{"compound": "Pt4Si", "space_group": "P-42_1c", "method": "r²SCAN", "ΔEf [eV atom⁻¹]": -0.36}
{"compound": "CoPd11Si4", "space_group": "Pm", "method": "r²SCAN", "ΔEf [eV atom⁻¹]": -0.54}
{"compound": "NaLi3Tl2Bi2", "space_group": "P-3m1", "method": "r2SCAN+rVV10", "ΔEf [eV atom⁻¹]": -0.37}
{"compound": "Sc3ZrN4", "space_group": "P2/c", "method": "r²SCAN", "ΔEf [eV atom⁻¹]": -2.16}
{"compound": "CoSi", "space_group": "P2_1/c", "method": "r²SCAN", "ΔEf [eV atom⁻¹]": -0.45, "expt.": "CoSi (cubic, P213): formation enthalpy = -100.5 kJ/mol"}
{"compound": "Bi2HgSe4", "space_group": "R-3m", "method": "r2SCAN+rVV10", "ΔEf [eV atom⁻¹]": -0.36}
{"compound": "NiAlSi2P4", "space_group": "I-42m", "method": "r²SCAN", "ΔEf [eV atom⁻¹]": -0.37}
{"compound": "LaGaO2", "space_group": "Cmcm", "system": "no spin", "method": "r²SCAN", "ΔEf [eV atom⁻¹]": -2.66}